According to EAM (force field), rhombohedral Al2NiCo (space group R3m, rhombohedral) (remark: doubtful: it relaxed to a cell whose proportions differ from the given one's by over 8%) has a C44 of 37.08 GPa, a ν (Hill average) of 0.295, a vL (polycrystal) of 4.929 km s⁻¹, a transverse elastic wave velocity in the polycrystal of 2.657 km s⁻¹ and a Debye temperature ΘD from the average sound velocity of 369.5 K.
According to MACE-MPA-0 (machine-learned potential), rhombohedral TlYSSe (space group R3m, rhombohedral) has a C44 of 19.37 GPa, a ν (Hill average) of 0.249, a vL (polycrystal) of 3.314 km s⁻¹, a transverse elastic wave velocity in the polycrystal of 1.915 km s⁻¹ and a Debye temperature ΘD from the average sound velocity of 207.6 K.
According to MACE-MPA-0 (machine-learned potential), trigonal Sn6C5Ge (space group P31m, trigonal) has a C44 of 38.58 GPa, a ν (Hill average) of 0.326, a Vickers hardness HV from an empirical formula of 6.499 GPa, a vL (polycrystal) of 5.082 km s⁻¹, a transverse elastic wave velocity in the polycrystal of 2.582 km s⁻¹ and a Debye temperature ΘD from the average sound velocity of 328.1 K.
At the DFT (PBEsol) level, In3As2Sb (space group I-4m2) shows a C44 of 31.75 GPa, a ν (Hill average) of 0.297, a Vickers hardness HV from an empirical formula of 3.663 GPa, a vL (polycrystal) of 3.852 km s⁻¹, a transverse elastic wave velocity in the polycrystal of 2.068 km s⁻¹ and a Debye temperature ΘD from the average sound velocity of 221.1 K.
At the MACE-MPA-0 (machine-learned potential) level, hexagonal GaScIn2O6 (space group P-6m2, hexagonal) (at the lattice parameters of In2ScAlO6) shows a C44 of 76.32 GPa, a ν (Hill average) of 0.332, a vL (polycrystal) of 6.598 km s⁻¹, a transverse elastic wave velocity in the polycrystal of 3.310 km s⁻¹ and a Debye temperature ΘD from the average sound velocity of 479.2 K.
According to PET-OMat-S (machine-learned potential), trigonal Al4Cu2Ni3Ru (space group P3m1, trigonal) has a C44 of 41.02 GPa.
At the r2SCAN meta-GGA level, cubic ZnBe3Se4 (space group P-43m, cubic) shows a C44 of 59.21 GPa, a ν (Hill average) of 0.242, a vL (polycrystal) of 5.505 km s⁻¹, a transverse elastic wave velocity in the polycrystal of 3.209 km s⁻¹ and a Debye temperature ΘD from the average sound velocity of 400.4 K.
At the PET-OMAD-S (machine-learned potential) level, TaVC2 (space group P4/mmm) (on the lattice of TaNbC2) shows a C44 of 126.5 GPa.